DFT results

When TbMn2Si2 in #139 is calculated with DFT-PBEsol (remark: 4f moments left out), the magnetic moment is 0.00 μB/atom. Experimentally, TbMn2Si2 (I4/mmm) has a saturation moment per atom of 1.12 μB (ThCr2Si2 type, powder, 4.2 K, at 20 kOe, Faraday method).
When Ag2ZnCl6 in C2/m is calculated with r²SCAN+rVV10, the magnetic moment is 0.00 μB/atom.
When CH3NH3SnI3 in #160 is calculated with r²SCAN+rVV10, the magnetic moment is 0.00 μB/atom.
We ran r²SCAN+rVV10 on PbPtCl6 in R-3m and found that its magnetic moment is 0.00 μB/atom.
We ran DFT (r2SCAN) on Mg3Ti5C2O4 in #166 and found that its magnetic moment is 0.00 μB/atom.
When defect chalcopyrite ZnGa2S4 in I-4 is calculated with DFT (r2SCAN), the magnetic moment is 0.00 μB/atom.
We ran r²SCAN+rVV10 on PrPt in #63 (remark: 4f moments left out) and found that its magnetic moment is 0.00 μB/atom.
When Al4P2S3 in #9 is calculated with DFT (r2SCAN), the magnetic moment is 0.00 μB/atom.
When BeWO4 in F-43m is calculated with DFT (r2SCAN), the magnetic moment is 0.00 μB/atom.
When Cs2ZnTe2 in #72 is calculated with r²SCAN+rVV10, the magnetic moment is 0.00 μB/atom.
When BiBTeO5 in #1 is calculated with r²SCAN+rVV10, the magnetic moment is 0.00 μB/atom.
When RbSb(PF6)F3 in #160 is calculated with DFT (r2SCAN), the magnetic moment is 0.00 μB/atom.
We ran DFT-PBEsol on TlTaSe2 in P63/mmc and found that its magnetic moment is 0.00 μB/atom.
When Ca3Sn2Se5 in R-3m is calculated with r²SCAN+rVV10, the magnetic moment is 0.00 μB/atom.
When Cs2SiAsP in #12 is calculated with r²SCAN+rVV10, the magnetic moment is 0.00 μB/atom.
We ran DFT-PBE on Pd2ZrIn in #225 and found that its magnetic moment is 0.00 μB/atom.
When NaAgAu2 in P4/mmm is calculated with DFT (r2SCAN), the magnetic moment is 0.00 μB/atom.
When GaAlS2 in P3m1 is calculated with rev-vdW-DF2, the magnetic moment is 0.00 μB/atom.
When B2 TiTc is calculated with DFT-PBEsol, the magnetic moment is 0.00 μB/atom.
We ran r²SCAN+rVV10 on MgZnSbN3 in #36 and found that its magnetic moment is 0.00 μB/atom.
When MgMnBr5 in #1 is calculated with r²SCAN+rVV10, the magnetic moment is 0.00 μB/atom.
When zinc metavanadate (ZnV2O6) in #146 is calculated with DFT (r2SCAN), the magnetic moment is 0.00 μB/atom.
We ran DFT (r2SCAN) on LuIn2 in #65 and found that its magnetic moment is 0.00 μB/atom.
We ran DFT (r2SCAN) on Ti2B2O in #187 and found that its magnetic moment is 0.00 μB/atom.